Simulation summary

CrRuO4 (P-421m) / r2SCAN+U / heat of formation: -1.71 eV atom⁻¹
Mg5GeSb2 (R-3m, #166) / DFT (r2SCAN) / heat of formation: -0.44 eV atom⁻¹
Tl5Se2Cl (I4/mcm) / r2SCAN+rVV10 / heat of formation: -0.63 eV atom⁻¹; vs measured: Tl5Se2Cl (phase not stated): formation enthalpy = -421.6 kJ/mol (298 K, EMF)
Ge5Sb2Te5 (Cm, #8) / r2SCAN+D4 / heat of formation: 0.01 eV atom⁻¹
WVTa (I4mm, #107) / DFT (r2SCAN) / heat of formation: -0.04 eV atom⁻¹
CuAc2CsS4 (Cmcm, #63) / r2SCAN+rVV10 / heat of formation: -1.94 eV atom⁻¹
SbH2SCl3 (P2_1/m, #11) / r2SCAN+D4 / heat of formation: -0.69 eV atom⁻¹
Ni4MgB (P6/mmm, #191) / DFT (r2SCAN) / heat of formation: -0.17 eV atom⁻¹
CsCuCl3 (C2/c) / DFT (r2SCAN) / heat of formation: -1.41 eV atom⁻¹
ZrGeTe (Pnma, #62) / DFT (r2SCAN) / heat of formation: -0.81 eV atom⁻¹
PdTlRb2Cl5 (P4/nmm, #129) / DFT (r2SCAN) / heat of formation: -1.49 eV atom⁻¹
MoCrO4 (P1, #1) / r2SCAN+U / heat of formation: -2.13 eV atom⁻¹
Hf3Ba2O8 (Cmmm, #65) / DFT (PBE) / heat of formation: -3.31 eV atom⁻¹
Al2NiY3Si3 (Amm2, #38) / DFT (r2SCAN) / heat of formation: -0.71 eV atom⁻¹
Na8V15O27 (Cm) / r2SCAN+U / heat of formation: -2.37 eV atom⁻¹
Au2HgSe2 (Cmce, #64) / DFT (r2SCAN) / heat of formation: -0.16 eV atom⁻¹